Calculated properties

Compound	Symmetry	System	Theory	Remark	Energy of formation [eV]
trigonal Al$_3$AuSi$_2$Y$_3$	#157	point defect $\mathrm{Au_{Y}}$[0], relative to the pure elements, supercell of 54 atoms	HSE06 hybrid DFT	doubtful: it includes the strain energy of another functional's geometry	2.26
monoclinic La$_6$P$_5$S	#12	point defect $\mathrm{Vac_{La}}$[0] (site 2 of 2), relative to the pure elements, supercell of 36 atoms	r2SCAN meta-GGA	-	5.64
tetragonal Al$_4$CuTi$_5$	#123	point defect $\mathrm{Vac_{Cu}}$[0], relative to the pure elements, supercell of 40 atoms	PET-OMat-S (machine-learned potential)	-	1.50
Ga2AlN3	Pm	neutral Ga vacancy (site 1 of 4), 48-atom cell, from the pure elements	PET-OMat-S (machine-learned potential)	-	7.26
monoclinic Cd$_8$Se$_5$Te$_3$	#6	point defect $\mathrm{Vac_{Cd}}$[0] (site 4 of 8), relative to the pure elements, supercell of 32 atoms	PET-OMAD-S+D3(BJ) (machine-learned potential)	-	2.39
trigonal AuBi$_3$Cu$_5$Sn$_3$	#156	point defect $\mathrm{Au_{Sn}}$[0] (site 2 of 3), relative to the pure elements, supercell of 36 atoms	DFT (PBEsol)	-	0.59
tetragonal CoGaZr$_4$	#124	point defect $\mathrm{Vac_{Co}}$[0], relative to the pure elements, supercell of 24 atoms	DFT (PBEsol)	-	2.03
cubic Cu$_4$RhSc	#216	point defect $\mathrm{Sc_{Cu}}$[0], relative to the pure elements, supercell of 24 atoms	DFT (PBEsol)	-	0.04
hexagonal CHfTeZr	#186	point defect $\mathrm{Hf_{Zr}}$[0], relative to the pure elements, supercell of 32 atoms	r2SCAN meta-GGA	-	0.25
triclinic La$_{13}$Zn$_2$	#2	point defect $\mathrm{Vac_{La}}$[0] (site 1 of 7), 30-atom host supercell, La-rich regime	r²SCAN+D4	-	1.35
tetragonal AlNi$_3$Si$_4$Y$_2$	#115	point defect $\mathrm{Vac_{Si}}$[0] (site 1 of 3), relative to the pure elements, supercell of 30 atoms	PET-OMAD-S (machine-learned potential)	-	2.37
cubic NiPd$_2$Zn	#225	point defect $\mathrm{Ni_{Pd}}$[0], relative to the pure elements, supercell of 32 atoms	DFT (PBEsol)	-	0.60
rhombohedral CrGa$_3$Rh$_4$	#166	point defect $\mathrm{Vac_{Ga}}$[0] (14-fold site), relative to the pure elements, supercell of 32 atoms	DFT (PBEsol)	-	2.43
IrPtCuAl	F-43m	neutral Pt vacancy, 32-atom cell, from the pure elements	LAK	doubtful: it includes the strain energy of another functional's geometry	1.39
MgY2Rh	P4/mmm	neutral Rh vacancy, 32-atom cell, from the pure elements	DFT (PBEsol)	-	1.76
TiBr2I	Amm2	neutral interstitial O, vs. pure elements, 32 atoms/cell	r²SCAN+D3(BJ)	-	-2.26